Formula, Space group, Case, Method, Result
SrRuO3, Pnma, -, PBEsol, ΔHf -1.89 eV atom⁻¹
InGa4AlSb6, P3m1, "cadmium replacing gallium (site 4 of 4), 1 of 12 replaced", PET-OMAD-S (machine-learned potential), ΔE_sub 0.56 eV
ordered Nb3Al0.5In0.5, Pm-3, "tantalum replacing niobium, 4.17% Ta-doped", optB88-vdW, DOS near EF (about ±0.4 eV) 1.247 states/eV per atom
B1 LuS, -, "(110) surface plane, d_slab = 11.3 Å", WC, E_surf 1.27 J m-2